Computed values

formula & space group & functional & remark & formation energy referenced to the P21/c phases of HfSe2 and TiSe2 [meV/atom] \\
\hline
triclinic Ti3HfSe8 & P1 & rVV10 & doubtful: it includes the strain energy of another functional's geometry & 8.767 \\